Calculated properties

DFT (PBEsol) run on Ti2NbCN2 (110) surface (I4mm, No. 107), 10.7 Å film finished: mean density of states in a window of roughly ±0.2 eV centred on EF = 0.375 states/eV per atom
MACE-MPA-0 (machine-learned potential) run on V2WFe (Fm-3m, No. 225), neutral Va_Fe, 32-atom cell, from the pure elements finished: E_form = 3.1 eV
r2SCAN+SOC run on Ba3Ti2O6 (I4/mmm), Cd substituting for Ti, 1 in 6 (remark: doubtful: the average over energy may be far from the value at the Fermi level itself, and can even change the other way) finished: mean density of states in a window of roughly ±0.4 eV centred on EF = 0.228 states/eV per atom
DFT-LDA run on AuCu3-type YbIn3 (111) surface, 7.9 Å film finished: mean density of states in a window of roughly ±0.2 eV centred on EF = 0.639 states/eV per atom
HISS+SOC run on ScTlGeBr6 (P312, No. 149) finished: calculated energy gap = 3.9 eV
MACE-MPA-0 (machine-learned potential) run on Fe5Ir4 (I4/mmm, No. 139) finished: formation energy per atom = 0.0 eV per atom
DFT-LDA run on Ga7AlP7As (Cm), Ge substituting for P (site 1 of 7), 1 in 14 finished: calculated widest gap in the density of states around EF = 0.776 eV, calculated energy of the lowest unoccupied state relative to the highest occupied state = 0.000 eV
r2SCAN meta-GGA run on MnPt3O8, neutral V_O (next to 1 Mn and 2 Pt) in a sheet, 36-atom cell (remark: not the ground state) finished: electron affinity = 6.4 eV
MACE-MPA-0 (machine-learned potential) run on Zr3N2 (C2/m, No. 12), Hf_Zr (site 1 of 2), 1 in 21 finished: substitutional energy = -0.1 eV
HSE06 hybrid DFT run on Ba15ZrCa8Au8 (I4mm, No. 107) finished: mean density of states in a window of roughly ±0.4 eV centred on EF = 0.832 states/eV per atom
HSE06 hybrid DFT run on Si4AsN3O2 (P1, No. 1) finished: calculated energy gap = 4.4 eV
HSE03 run on Ni5In3 (Cmmm, No. 65) finished: calculated energy gap = 0.0 eV
TM run on Al5Se8 (001) surface (F-43m, No. 216), 5.2 Å film finished: mean density of states in a window of roughly ±0.2 eV centred on EF = 0.390 states/eV per atom
DFT (PBEsol) run on Zr4NbZn5 (P4/mmm, No. 123), neutral V_Zn (site 3 of 3), 40-atom cell, from the pure elements finished: E_form = 1.8 eV
DFT (PBEsol) run on RuCuZn2, (110) surface slab, about 8 Å thick, with Ag for the outermost Cu finished: mean nearest-neighbour distance = 2.526 angstrom, thickness t measured between outermost atomic centres = 6.685 angstrom, distance from a substituent to the closest unsubstituted atom of the slab = 2.624 angstrom
HSE06 hybrid DFT run on Cs4ZnAs2 (R-3m, No. 166) finished: CBM effective mass = 0.27 m₀
HSE06 hybrid DFT run on beta′-Mg9Si5, Ge_Si (site 2 of 3), 1 in 10 finished: mean density of states in a window of roughly ±0.4 eV centred on EF = 0.044 states/eV per atom
r2SCAN meta-GGA run on K3WS4 (I-43m, No. 217) finished: volume per atom = 28 Å3/atom
DFT-LDA run on MgScS2 (R-3m), (11-20) surface, 9.0 Å film (remark: doubtful: it includes the strain energy of another functional's geometry) finished: surface energy σ = 1.2 J/m2
HSE06 hybrid DFT run on Zr3C2O (010) surface (C2/m, No. 12), 14.7 Å film finished: calculated energy gap = 0.0 eV
HSE06 hybrid DFT run on Rb2MgCdF6 (110) surface (Fm-3m, No. 225), 6.0 Å film finished: valence band maximum below the vacuum level = 8.2 eV
GAM run on Ru3PtGa4 (R-3m, No. 166), Ge_Ga (14-fold site), 1 in 16 finished: mean density of states in a window of roughly ±0.4 eV centred on EF = 0.365 states/eV per atom
PET-OMat-S+D3(BJ) (machine-learned potential) run on TeSe2 (R-3m), sheet, 1 layer finished: energy of cleavage = 0.3 J/m2
r2SCAN meta-GGA run on ordered Sn0.4Si0.1Ge0.5 (Cm, No. 8), In_Sn (site 2 of 4), 1 in 12 finished: unit-cell edge length a = 14.13 angstrom, length of lattice vector b = 4.193 angstrom, c = 10.48 angstrom, ⟨d⟩ from the doped site to its 4 NNs = 2.620 angstrom, change in cell volume per atom = -0.234 %